Relaxed structures from a DFT study of interstitial In near the interface of amorphous Al2O3 on amorphous InGa3Zn2O8

They can include metastable forms and reference structures, such as a clean host or a free molecule. Learned potentials proposed many of the starting structures, and made any amorphous part.

A periodic cell (Al104Ga60In21O316Zn40, charge +3), relaxed in HSE06:
541
Lattice="11 11 0 -11 11 0 0 0 25.3497" pbc="T T T"
Ga -2.621 14.844 0.115
O 7.816 9.342 0.234
O -3.12 9.364 0.227
Ga -2.656 3.938 0.271
O 0.301 9.87 0.25
O 0.286 20.92 0.291
In 2.533 3.901 0.426
In 2.566 14.904 0.363
Zn 7.264 11.226 0.517
O 5.6 7.167 0.637
Zn -3.4 11.331 0.686
Zn -7.402 11.705 0.696
Zn 3.59 11.677 0.674
O -5.348 7.214 0.764
Ga -1.391 9.066 0.894
Ga 5.559 16.258 0.918
Ga -1.429 20.105 0.925
Ga 3.499 7.326 0.97
Ga -5.432 16.224 0.957
O -2.05 16.415 1.005
Ga 3.411 18.335 0.976
O -2.018 5.494 1.119
O 3.706 16.474 1.091
O 3.711 5.452 1.154
O 1.565 7.71 1.169
O -5.161 14.212 1.207
O 5.808 14.166 1.179
In -0.041 17.168 1.174
O 1.496 18.7 1.167
In 0.019 6.193 1.25
O -1.863 13.721 1.389
O -1.999 2.869 1.619
Zn 0.097 13.853 1.561
O 0.377 1.015 1.748
Zn -0.055 2.892 1.69
O 3.34 10.098 1.738
O 0.442 11.955 1.689
O -7.976 13.331 1.712
O 2.978 13.311 1.658
O -7.699 10.144 1.763
Zn -9.53 9.675 1.873
Zn 1.49 9.684 1.852
O -1.961 10.527 2.11
O 9.025 10.482 2.175
O 6.291 11.328 2.208
O -4.62 11.418 2.206
O -1.087 7.794 2.32
O 0.755 15.488 2.327
O -1.105 18.758 2.296
O 0.783 4.488 2.36
Ga 6.101 13.085 2.593
Ga -4.881 13.15 2.638
Zn -2.705 17.398 2.571
O -4.97 5.501 2.749
O -7.075 7.82 2.733
Zn -2.66 6.417 2.753
O 3.989 7.799 2.77
O -4.976 16.534 2.808
Zn -2.045 14.522 3.05
O -3.719 7.993 3.095
O 7.297 7.959 3.115
Ga -0.631 11.36 3.063
Ga 10.334 11.357 3.116
Ga -5.369 7.292 3.218
Zn -2.301 3.694 3.289
Ga 5.656 7.306 3.415
Ga 3.913 9.865 3.448
In -3.666 9.995 3.419
In 7.348 9.984 3.445
Ga 2.876 13.003 3.442
Ga -7.13 9.906 3.466
Ga -8.135 13.033 3.485
O 0.437 9.834 3.581
O 0.429 20.824 3.576
O 4.695 13.546 3.833
O 0.982 6.732 3.903
Ga -0.248 8.089 3.948
O 7.322 13.442 3.931
O -6.276 13.564 3.894
O -3.581 13.557 3.903
Zn -6.226 15.593 3.884
Zn 4.812 15.573 3.857
O -1.992 16.166 3.939
Ga -0.258 19.069 3.915
O 1.012 17.744 3.954
Ga 1.298 4.828 4.098
O 2.939 11.344 4.137
Ga 1.289 15.841 4.051
O -8.088 11.385 4.18
O -0.921 12.815 4.198
O -0.933 1.793 4.288
O -2.245 5.261 4.298
Zn 2.832 7.137 4.282
Zn 2.876 18.149 4.324
O 5.476 9.673 4.388
O -5.533 9.799 4.352
O 1.807 2.975 4.613
O 1.785 13.93 4.557
O 3.147 16.185 4.647
O 3.148 5.221 4.706
O -2.341 10.668 4.905
O -7.983 8.946 5.033
O 3 8.9 5.032
O 8.631 10.639 4.984
O -5.85 7.242 5.076
Zn -9.38 10.33 5.108
Zn 1.653 10.326 5.112
Ga -2.627 12.496 5.133
O 5.199 7.186 5.243
Ga 8.372 12.496 5.182
Ga 5.56 13.479 5.517
O -0.915 8.046 5.633
Ga -5.492 13.473 5.603
O -4.977 15.279 5.641
O 5.978 15.279 5.575
In -2.942 15.702 5.647
O -0.856 19.074 5.624
O 0.572 4.72 5.848
Zn -0.09 13.812 5.772
O 0.6 15.68 5.817
Zn -0.22 2.895 5.852
Ga -6.29 8.898 5.92
Ga 4.627 8.82 5.988
O -4.272 12.218 6.114
O 6.691 12.153 6.054
In -3.126 4.994 6.198
Zn 4.917 16.871 6.345
O -2.109 13.825 6.394
O -2.181 2.85 6.465
Zn 4.923 5.785 6.48
In 2.548 14.879 6.46
Zn -0.127 17.373 6.484
In 2.472 3.908 6.565
Zn -0.21 6.366 6.587
In -1.834 9.589 6.653
In 9.175 9.558 6.727
O 0.676 10.32 6.731
O 4.143 13.457 6.723
O 0.652 21.312 6.726
O -6.877 13.533 6.804
O 4.589 10.418 6.995
O -6.339 10.499 6.965
O -1.883 16.77 6.987
O -3.826 9.197 7.217
O 7.142 9.187 7.34
Ga 6.363 10.837 7.293
Ga -4.575 10.865 7.406
O 1.135 13.47 7.44
O 1.023 2.499 7.476
O -1.764 5.75 7.464
O 1.299 7.147 7.54
O 1.404 18.05 7.527
O -4.615 6.038 7.607
O -6.662 8.103 7.728
O 3.744 16.084 7.701
O 3.665 5.121 7.81
Zn -9.43 11.632 7.772
Zn 1.623 11.599 7.812
Ga 0.955 19.766 7.777
O 4.203 8.074 7.87
Ga 0.91 8.841 7.881
O -4.784 17.048 7.901
O -2.117 11.305 7.993
O 8.98 11.255 8.089
Ga 4.536 12.971 8.437
In 8.155 13.246 8.437
In -2.841 13.284 8.392
Zn -2.963 16.79 8.436
Ga -6.477 12.982 8.502
O -0.793 19.74 8.453
O -0.858 9.022 8.581
Ga -7.036 9.831 8.613
O 6.218 12.19 8.62
Zn 3.071 17.768 8.568
Zn 2.816 6.695 8.7
In -4.714 7.834 8.736
Ga 3.906 9.831 8.686
O -4.753 12.273 8.712
In 6.094 7.946 8.891
O -8.851 9.548 8.896
O -7.748 11.765 8.888
O 3.274 11.765 8.925
Ga 5.507 15.846 8.904
O -3.834 3.99 9.009
O 2.095 9.587 9.04
Zn -2.149 5.178 9.247
Ga 0.475 13.678 9.184
O -1.198 14.298 9.175
Ga -5.575 15.875 9.196
Ga 0.437 2.777 9.252
O -3.699 15.103 9.314
O -1.288 3.263 9.523
O -5.399 9.752 9.563
Ga -1.253 10.793 9.612
O 0.345 0.899 9.725
O 0.366 11.828 9.658
O 4.51 14.309 9.69
O 5.472 9.769 9.765
Ga 9.684 10.988 9.801
O -6.443 14.313 9.77
O -3.073 18.261 9.825
O 1.681 3.938 9.914
O -6.076 6.319 9.894
O -3.127 7.207 9.931
Ga -1.428 7.894 9.991
Ga -1.332 18.869 9.957
O 1.574 14.86 10.077
O -0.722 6.265 10.291
O 5.239 6.314 10.309
Zn -8.965 11.092 10.352
Zn 6.457 11.403 10.449
O -0.645 17.213 10.402
Zn 2.171 11.099 10.476
O -2.584 11.932 10.515
O 8.328 12.079 10.534
O 2.463 6.734 10.636
Zn -4.66 11.269 10.567
In -1.925 15.513 10.664
O 2.459 18.101 10.701
Ga 3.153 14.247 10.917
Ga 3.113 3.369 10.958
O -1.25 9.438 11.045
O -1.163 20.471 10.958
In 1.185 16.588 11.185
In 0.88 5.469 11.267
O -7.927 9.868 11.369
O 3.18 9.836 11.563
O -8.515 12.744 11.603
Ga 4.29 17.533 11.646
Zn -3.897 17.734 11.604
In -1.817 2.691 11.673
Zn -3.322 6.329 11.745
O 2.467 12.706 11.656
Ga 3.972 6.641 11.769
O 5.499 12.087 11.97
Ga -1.718 12.607 11.973
O -0.852 14.259 11.995
O 3.386 15.754 12.009
O -0.013 3.615 12.085
O -2.835 4.503 12.133
O 3.583 4.707 12.143
O -5.631 12.044 12.061
Ga 2.222 19.469 12.074
O -3.058 16.104 12.202
O -5.064 7.008 12.352
O 5.583 7.554 12.426
Zn 4.728 10.389 12.488
Zn -7.302 11.23 12.587
O -0.755 1.088 12.798
Ga 1.044 1.475 12.824
Ga 2.187 9.032 12.841
O -0.431 11.602 12.788
Ga -1.239 20.127 12.811
Ga -1.224 9.003 12.891
O -2.772 19.103 12.877
O 0.519 19.183 12.901
O -2.625 7.798 12.976
Ga 1.334 12.173 13.006
O 0.516 8.269 13.102
O 0.446 16.414 13.136
O 3.432 18.505 13.078
O 3.173 7.557 13.327
O 0.824 5.598 13.371
O -2.888 12.641 13.401
Ga -4.726 12.779 13.448
Ga 6.157 12.939 13.418
O -9.083 10.955 13.515
Ga -4.364 8.243 13.579
O 8.006 13.178 13.64
O 5.945 14.739 13.606
Al -0.204 14.842 13.596
Ga 6.596 8.358 13.725
O -4.833 14.606 13.689
Zn 4.123 15.298 13.734
Al -3.194 4.126 13.825
O 1.932 10.641 13.806
Zn -6.716 15.214 13.818
Al -3.241 15.408 13.794
Al 0.159 4.055 13.865
O -4.533 10.033 13.865
O 6.139 10.148 13.864
O 1.02 13.646 14.004
O 1.313 2.723 14.071
Al 0.553 17.868 14.156
Al 0.787 6.994 14.368
O 9.678 10.054 14.388
O -1.403 9.78 14.533
O -1.477 4.109 14.611
Ga 9.355 11.986 14.56
O -1.676 14.88 14.571
O -3.565 5.576 14.839
In -1.484 11.796 14.814
O -3.568 16.773 14.846
Al -7.358 7.484 14.911
O 4.236 5.747 15.106
Al 3.704 7.53 15.141
O -7.663 9.288 15.142
O 5.395 12.464 15.103
O 4.144 16.719 15.073
O -5.231 7.595 15.153
Al -9.013 10.448 15.19
O -5.454 12.381 15.156
O 1.951 17.715 15.152
O -0.792 18.248 15.196
O 5.8 7.685 15.278
O -0.646 7.157 15.36
O 3.489 9.272 15.397
Al -4.6 10.805 15.419
O 3.162 14.462 15.426
O 3.366 3.435 15.471
O 2.06 6.772 15.54
Al 6.256 10.947 15.455
Al 2.156 10.393 15.579
Al -5.178 5.798 15.687
Al -2.213 6.392 15.719
Al 1.398 2.462 15.838
Al 5.862 5.869 15.797
Al 1.396 13.569 15.84
Al -1.024 19.995 15.821
O -0.527 1.905 15.855
O 0.833 4.244 15.891
Al 2.538 5.051 15.9
O 7.936 11.394 15.863
O 0.703 15.29 15.913
Al 2.412 16.119 15.854
Al -2.319 17.563 15.878
Al -1.031 8.83 16.002
O 2.285 12.066 16.044
O -3.041 11.262 16.111
O -8.731 11.941 16.055
O 0.639 20.634 16.069
O -2.693 8.08 16.195
O 8.326 8.325 16.169
O 0.615 9.63 16.17
O -0.399 12.941 16.155
Al -6.188 13.712 16.217
Al 4.666 13.755 16.169
Al -1.218 3.553 16.396
Al -1.135 14.618 16.444
O 5.765 15.118 16.49
O -5.294 9.738 16.603
O -5.145 15.163 16.551
O 5.732 9.834 16.689
Al -4.367 8.174 16.791
Al 6.683 8.311 16.839
Al -6.96 9.312 16.796
O 8.096 13.863 16.947
O -1.988 16.173 16.931
O -2.021 5.151 16.981
O -7.053 7.588 16.955
O -2.861 13.831 17.016
O 4.074 7.552 17.16
O -4.162 17.434 17.233
O -4.361 6.332 17.254
Al 4.163 9.299 17.305
Al -3.705 4.397 17.386
Al -3.611 15.369 17.426
Al 7.991 12.199 17.474
O 2.762 10.263 17.551
Al -3.047 12.197 17.604
O 2.571 16.285 17.589
O 2.628 5.18 17.654
O -8.123 10.181 17.655
O -6.664 12.937 17.685
O 4.325 12.973 17.673
O 1.568 2.536 17.777
O 1.58 13.617 17.82
Al 1.126 20.599 17.826
Al 1.057 9.604 17.913
Al -8.294 12.004 17.93
Al 2.676 12.111 17.942
O -0.633 3.458 18.204
Al 2.798 6.861 18.158
O -0.779 9.082 18.246
Al 2.871 17.93 18.175
O 1.429 7.944 18.321
O -0.65 14.516 18.279
O 1.448 18.938 18.271
O -0.712 20.11 18.25
Al 1.211 4.292 18.369
O -4.476 11.591 18.41
O 6.587 11.638 18.366
O 9.432 11.816 18.428
Al 1.238 15.348 18.404
O -4.103 8.499 18.524
Al -0.067 12.831 18.541
Al -0.029 1.795 18.559
O 0.174 5.718 18.599
O 6.939 8.533 18.566
O -10.054 11.212 18.608
O 0.882 11.244 18.616
O -1.625 11.832 18.569
O 0.184 16.746 18.663
Al -1.492 5.033 18.96
Al -3.713 6.791 18.98
Al -0.235 7.402 19.031
Al -1.455 16.062 19.045
Al -3.669 17.823 19.007
Al -0.187 18.455 19.04
O -3.454 4.719 19.115
O -1.971 6.815 19.139
O -3.418 15.768 19.132
O -1.936 17.85 19.147
Al -5.859 12.524 19.248
Al 5.19 12.546 19.21
O 4.622 9.351 19.319
Al -4.592 10.018 19.446
Al -1.509 10.264 19.41
Al 9.552 10.302 19.375
Al 6.427 10.005 19.528
O -6.254 9.326 19.637
O 3.393 11.945 19.648
O -7.583 11.912 19.692
O 3.484 6.749 19.766
O 3.546 17.764 19.77
O 1.921 4.235 20.098
O -4.979 6.392 20.148
O 5.994 6.415 20.099
O -4.991 13.872 20.137
O 1.996 15.256 20.081
O 8.06 10.255 20.242
O 6.031 13.824 20.211
O 0.529 1.903 20.262
O -3.002 10.096 20.27
O 0.519 12.931 20.27
Al 4.892 7.816 20.468
Al -9.926 11.16 20.497
Al 1.017 11.187 20.498
Al -4.823 15.663 20.535
Al -6.037 7.806 20.627
O -8.84 9.735 20.625
O 2.126 9.751 20.558
Al 3.822 10.477 20.626
O 5.63 11.374 20.585
Al 6.21 15.632 20.555
O -1.132 4.69 20.686
O 0.219 7.452 20.741
Al -7.156 10.443 20.711
O -5.294 11.422 20.674
O 0.244 18.491 20.75
Al 2.998 5.461 20.843
O -0.513 10.334 20.818
O -1.144 15.692 20.752
O -0.481 21.365 20.812
Al 3.032 16.498 20.861
O 6.268 8.812 21.193
Al 1.417 14.037 21.235
Al 1.384 3.003 21.267
O 4.426 4.562 21.386
O 4.45 15.581 21.424
Al 1.777 8.149 21.515
Al 6.667 12.661 21.549
Al -4.392 12.765 21.483
Al 0.135 5.777 21.575
O -4.694 8.588 21.579
Al 0.143 16.815 21.612
Al 1.785 19.159 21.568
O 3.682 8.252 21.785
O -7.332 8.2 21.883
Al -3.328 9.542 21.921
Al 7.662 9.648 21.857
O -2.706 13.289 21.926
O 1.893 6.258 21.952
O 8.338 13.365 21.969
O -3.755 15.84 22.015
O 1.905 17.279 21.954
Al -2.076 4.212 22.111
O -3.747 4.871 22.056
Al -2.116 15.099 22.103
O 2.771 13.415 22.242
O -9.913 11.44 22.291
O 1.052 11.403 22.295
O -8.235 13.438 22.271
O 0.518 3.984 22.412
O 0.596 15.033 22.384
O -7.026 10.906 22.525
O 3.937 10.904 22.464
Al -0.311 10.151 22.61
Al 4.223 14.332 22.646
Al -0.317 21.233 22.612
O -1.827 9.009 22.724
O 7.044 11.117 22.727
Al -6.795 14.37 22.673
O -1.877 20.105 22.721
O -1.144 5.925 22.846
O -5.315 13.426 22.85
O -3.823 11.082 22.863
O 5.689 13.386 22.862
O -1.073 17.049 22.863
O 0.906 8.819 23.03
Al 2.536 11.806 23.031
Al -8.439 11.819 23.066
O 0.865 19.867 23.056
O 5.093 6.416 23.299
Al -4.368 5.787 23.439
Al 4.266 7.907 23.398
Al -2.481 12.345 23.438
Al -4.356 16.755 23.411
O -5.935 6.412 23.495
Al -6.716 7.939 23.484
Al -5.552 10.817 23.544
Al 5.41 10.808 23.457
Al -1.67 18.509 23.531
Al -1.669 7.429 23.557
Al 8.776 12.754 23.584
O -1.655 14.671 23.84
O -1.663 3.588 23.943
O -0.999 11.444 23.882
O 10.064 11.565 23.917
O -3.363 18.129 23.948
O -3.349 7.118 24.027
O 5.491 9.115 23.995
Al 0.1 14.963 24.022
Al 0.107 3.993 24.081
O -5.53 9.151 24.146
O 4.127 14.439 24.41
O -6.89 14.49 24.432
O 2.987 8.006 24.602
O -8.046 8.066 24.642
O 2.183 11.507 24.689
O -8.835 11.576 24.723
O -4.28 4.61 24.831
Al 1.157 8.37 24.763
O -3.432 12.928 24.827
Al -5.242 13.596 24.766
Al 5.773 13.558 24.754
O -4.311 15.578 24.788
Al 1.111 19.426 24.784
O 5.235 11.783 24.934
O -5.82 11.87 24.93
O 7.571 12.93 24.869
O 0.986 5.177 25.014
O -0.635 7.681 24.979
Al 6.636 8.18 24.988
O 0.622 13.565 24.979
O 0.976 16.122 25.004
O -0.691 18.755 24.996
O 0.604 2.635 25.1
Al -4.34 8.203 25.062
Al 0.466 0.775 25.25
Al 0.463 11.722 25.176
